Simulation summary

## HfGa2 [Cmmm], (100) surface, 7.9 Å film
PBEsol results
surface formation energy: 1.74 J m-2

## Ti4Ir3 [P-1], (010) surface, 11.5 Å film
PBEsol results
surface formation energy: 2.21 J m-2

## Au₃Cu₂(110) [#139], film 8.0 angstroms in thickness
PBEsol results
surface formation energy: 1.39 J m-2
experiment: Cu0.4Au0.6 (alloy): mean surface energy 0.91 J/m² (1123 K)

## PtPdNi2 [R3m], (11-20) surface, 4.0 Å film
EAM (force field) results
surface formation energy: 2.24 J m-2

## Sc₃ZnAl₃Ge₂(101̄0) [#189], film 11.7 angstroms in thickness
HSE06 results
remark: doubtful: it includes the strain energy of another functional's geometry
surface formation energy: 1.18 J m-2

## YRh₂Sn(100) [#139], film 11.1 angstroms in thickness
r2SCAN+SOC results
remark: doubtful: it includes the strain energy of another functional's geometry
surface formation energy: 1.22 J m-2

## Zr₂Pt₂GaSb(110) [#122], film 8.8 angstroms in thickness
r²SCAN results
surface formation energy: 1.82 J m-2

## Rb₂NaAs(101̄0) [#194], film 9.3 angstroms in thickness
r²SCAN results
surface formation energy: 0.37 J m-2

## Ba₆NiCu(112̄0) [#163], film 7.6 angstroms in thickness
r²SCAN results
surface formation energy: 0.43 J m-2

## Cs₃GaF₆(112̄0) [#148], film 13.4 angstroms in thickness
PBEsol results
surface formation energy: 0.22 J m-2

## CaVGe₃(112̄0) [#194], film 12.3 angstroms in thickness
r²SCAN results
remark: doubtful: the cells may be in different spin or electronic states, so their differences needn't come from the stated change
surface formation energy: 1.32 J m-2

## BaPtZn(112̄0) [#187], film 8.8 angstroms in thickness
MACE-MPA-0 (machine-learned potential) results
surface formation energy: 0.62 J m-2

## YNbAsO [P4/nmm], (100) surface, 5.9 Å film
HSE06 results
remark: doubtful: it includes the strain energy of another functional's geometry
surface formation energy: 1.67 J m-2

## La₄AuAg₂Ga(101̄0) [#166], film 4.6 angstroms in thickness
r²SCAN results
surface formation energy: 0.91 J m-2

## Y₃RhPd₂In₂Sn(010) [#38], film 19.7 angstroms in thickness
HSE06 results
remark: doubtful: it includes the strain energy of another functional's geometry
surface formation energy: 1.38 J m-2

## Nb2NiGe2 [C2/m], (100) surface, 8.6 Å film
PBEsol results
surface formation energy: 2.08 J m-2